Simulation summary

- NiZnAl4 (110) surface (#141), t_film = 6.1 Å: BEEF-vdW (remark: doubtful: it includes the strain energy of another functional's geometry) surface energy γ 1.28 J m-2
- La3RhAl3Sn2 (10-10) surface (#189), t_film = 12.9 Å: SevenNet-0 (machine-learned potential) surface energy γ 0.76 J m-2
- ordered Mg0.25Hg0.25Zn0.5Te (11-20) surface (#156), t_film = 8.8 Å: r2SCAN meta-GGA surface energy γ 0.22 J m-2
- Ag2PdF4 (010) surface (#14), t_film = 4.4 Å: HSE06 hybrid DFT (remark: doubtful: it includes the strain energy of another functional's geometry) surface energy γ 0.26 J m-2
- MgAg2GeSe4 (I-4), (100) surface, 8.9 Å film: r2SCAN meta-GGA surface energy γ 0.53 J m-2
- Ni2MnIn (110) surface (#225), t_film = 8.4 Å: DFT (PBEsol) surface energy γ 1.57 J m-2
- UReB4 (010) surface (#65), t_film = 4.6 Å: PET-OMat-S (machine-learned potential) surface energy γ 2.52 J m-2
- Ta4CoSi (I422), (100) surface, 6.1 Å film: HSE06 hybrid DFT (remark: doubtful: it includes the strain energy of another functional's geometry) surface energy γ 3.34 J m-2
- Hf2S (dihafnium sulfide) (#164), (11-20) surface plane, t_film = 8.5 Å: HSE06 hybrid DFT (remark: doubtful: it includes the strain energy of another functional's geometry) surface energy γ 1.88 J m-2
- MgGa2GeN4 (100) surface (#121), t_film = 11.4 Å: mBEEF (remark: doubtful: it includes the strain energy of another functional's geometry) surface energy γ 3.24 J m-2
- PbSnSSe (010) surface (#8), t_film = 10.6 Å: DFT (PBEsol) surface energy γ 0.41 J m-2
- dhcp FeH (P63/mmc), (11-20) surface, 6.5 Å film: HISS (remark: doubtful: it includes the strain energy of another functional's geometry) surface energy γ 1.07 J m-2